Computed values

We ran r²SCAN+rVV10 with HSE06 band edges on a cubic PtP₂(110)/tetragonal CuInSe₂(110) junction and found that its VBO (PtP₂ − CuInSe₂) is -0.0914 eV and its CBO (PtP₂ − CuInSe₂) is 0.924 eV.
We ran r²SCAN+rVV10 with HSE06 band edges on Fm-3m NaF(100) on P63mc CdSe(11-20) and found that its VBO (NaF − CdSe) is -3.26 eV and its CBO (NaF − CdSe) is 4.11 eV.
When a cubic CuCl(110)/TiO₂(110) [P4₂/mnm] junction is calculated with r²SCAN+rVV10 with HSE06 band edges, the VBO (CuCl − TiO₂) is 1.86 eV and the CBO (CuCl − TiO₂) is 0.849 eV.
We ran r²SCAN+rVV10 with HSE06 band edges on I4/mmm XeF2(211) on P3221 SiO2(10-11), fit 3 and found that its VBO (XeF₂ − SiO₂) is 1.90 eV and its CBO (XeF₂ − SiO₂) is -2.08 eV.